Calculated properties

r2SCAN gives the neutral Co self-interstitial in tetragonal Co3NiSi8 (cobalt nickel silicide) [I4/mmm] (24-site supercell, all Δμ = 0 relative to the elemental phases) (remark: doubtful: it includes the strain energy of another functional's geometry) an energy of formation of 0.1 eV. PBEsol predicts that the (11-20) surface plane of hexagonal TaMoC2 (tantalum molybdenum carbide) [P-6m2] (8.9 Å slab) has a work function Φ of 4.1 eV. PBE0@PBE gives a slab cut parallel to the (11-20) plane of SrPbCl4 (strontium lead chloride) (approximately 8 Å thick, {110} in cubic notation, with calcium replacing the outermost lead) an ionization energy of 7.5 eV. PBE gives Zr at the Ta position (7-fold site) in orthorhombic TaNbO5 (tantalum niobium oxide) [Pmm2] (substituted fraction x = 1/4) an a-axis length of 3.864 Å, a lattice constant b of 7.443 Å, a unit cell dimension c of 6.305 Å, an average nearest-neighbor distance at the 7-coordinate dopant site of 2.184 Å and an atomic volume change ΔΩ/Ω_0 of 2.037 %.